Calculated properties

Within r2SCAN meta-GGA, Zn3MnS4 in P3m1 (at T = 300 K) is found to have a frequency at 50% cumulative lattice thermal conductivity of 50 cm-1 and a frequency at 90% cumulative lattice thermal conductivity of 99 cm-1. MgAl2Se4 in I-42m (at 600 K) was studied in r2SCAN+rVV10, where its frequency at 50% cumulative lattice thermal conductivity equals 53 cm-1 and its frequency at 90% cumulative lattice thermal conductivity equals 110 cm-1. Ag2CdSnTe4 in I-42m (at T = 300 K) was studied in r2SCAN+rVV10, where its frequency at 50% cumulative lattice thermal conductivity equals 21 cm-1 and its frequency at 90% cumulative lattice thermal conductivity equals 73 cm-1. Within r2SCAN meta-GGA, La2O2(SO4) in C2/c (at T = 300 K) is found to have a frequency at 50% cumulative lattice thermal conductivity of 69 cm-1 and a frequency at 90% cumulative lattice thermal conductivity of 348 cm-1. γ-GaSe in R3m (at 300 K) was studied in r2SCAN+rVV10, where its frequency at 50% cumulative lattice thermal conductivity equals 53 cm-1 and its frequency at 90% cumulative lattice thermal conductivity equals 103 cm-1. Er6CoBr10 in P-1 (at T = 300 K) was studied in r2SCAN+rVV10, where its frequency at 50% cumulative lattice thermal conductivity equals 24 cm-1 and its frequency at 90% cumulative lattice thermal conductivity equals 62 cm-1. Within r2SCAN meta-GGA, BaBiO(AsO4) in P-1 (at T = 600 K) is found to have a frequency at 50% cumulative lattice thermal conductivity of 36 cm-1 and a frequency at 90% cumulative lattice thermal conductivity of 374 cm-1. La3Si2O8F in C2/c (at T = 600 K) was studied in r2SCAN meta-GGA, where its frequency at 50% cumulative lattice thermal conductivity equals 52 cm-1 and its frequency at 90% cumulative lattice thermal conductivity equals 471 cm-1. Within r2SCAN meta-GGA, LaSiO3F in P-62c (at T = 600 K) is found to have a frequency at 50% cumulative lattice thermal conductivity of 53 cm-1 and a frequency at 90% cumulative lattice thermal conductivity of 362 cm-1. Within r2SCAN+rVV10, Ba3GeS5 in I4/mcm (at 300 K) is found to have a frequency at 50% cumulative lattice thermal conductivity of 36 cm-1 and a frequency at 90% cumulative lattice thermal conductivity of 137 cm-1. Within r2SCAN+rVV10, InPSe2S2 in P1 (at T = 600 K) is found to have a frequency at 50% cumulative lattice thermal conductivity of 33 cm-1 and a frequency at 90% cumulative lattice thermal conductivity of 53 cm-1. Cu in Fm-3m (at T = 600 K) was studied in r2SCAN meta-GGA, where its frequency at 50% cumulative lattice thermal conductivity equals 137 cm-1 and its frequency at 90% cumulative lattice thermal conductivity equals 195 cm-1. Rb2SnO2 in P212121 (at 300 K) was studied in r2SCAN meta-GGA, where its frequency at 50% cumulative lattice thermal conductivity equals 28 cm-1 and its frequency at 90% cumulative lattice thermal conductivity equals 237 cm-1. Within r2SCAN meta-GGA, SrLaCuS3 in Pnma (at T = 300 K) is found to have a frequency at 50% cumulative lattice thermal conductivity of 46 cm-1 and a frequency at 90% cumulative lattice thermal conductivity of 95 cm-1. CaMn(BO3)2 in R-3 (at T = 600 K) was studied in r2SCAN+U, where its frequency at 50% cumulative lattice thermal conductivity equals 103 cm-1 and its frequency at 90% cumulative lattice thermal conductivity equals 275 cm-1. Gd3NCl6 in P-1 (at T = 300 K) was studied in r2SCAN meta-GGA, where its frequency at 50% cumulative lattice thermal conductivity equals 26 cm-1 and its frequency at 90% cumulative lattice thermal conductivity equals 214 cm-1.